Simulation summary

crystal & system & method & remark & vertical PL energy, conduction band electron captured by the defect at q = +1 [eV] \\
\hline
monoclinic HfO2 & Sc-on-Hf substitution, net spin moment: 2 μB for charge +1, 1 μB for charge 0 & HISS & the same atoms are lower as another defect; such values missed their lab check & 4.32 \\